DFT results

gaseous Ta(SH)3, name: tris(sulfanyl)tantalum by ωB97M-V//ωB97X-D3(BJ) → contribution of tantalum 5d atomic orbitals to the molecular orbital holding the excess electron in the rearranged anion 80 %, contribution of sulfur 3p atomic orbitals to the molecular orbital holding the excess electron in the rearranged anion 8 %, contribution of hydrogen 1s atomic orbitals to the molecular orbital holding the excess electron in the rearranged anion 4 %, excess-electron MO character beyond the occupied free-atom AO shells in the rearranged anion 4 %, excess-electron orbital RMS radius, rearranged anion 1.6 Å